compound, space group, case, method, AMSET electron mobility along the second-best axis at 300 K [cm²/(V s)], relative contribution of polar optical phonons to electron scattering in the pure crystal at 300 K [%], Fröhlich scattering rate for electrons in the pristine material at 300 K [per ps], "μe (n = 10¹⁹ cm⁻³, 300 K, AMSET) [cm²/(V s)]", electrical conductivity σ calculated with AMSET for 10¹⁹ cm⁻³ electron doping at 300 K [S/cm], AMSET power factor at 300 K and optimal electron doping along the most favourable axis [μW/(cm K²)]
inverse spinel dizinc stannate, "Imma, #74", "temperature: 300, carriers: electrons, doping: 19", DFT-r2SCAN, 229, 98, 28.8, 166, 266, 3.7
HfBa₄O₆, "R-3c, #167", "temperature: 300, carriers: electrons, doping: 19", DFT-r2SCAN, 2, 100, 214.9, 3, 5, 10.4
ScCsP₂S₇, "C2, #5", "temperature: 300, carriers: electrons, doping: 19", DFT-r2SCAN, 6, 97, 402.9, 10, 16, 11.9
ordered In₁.₅Al₀.₅O₃, "R-3, #148", "temperature: 300, carriers: electrons, doping: 19", DFT-r2SCAN, 340, 97, 19.7, 181, 290, 3.8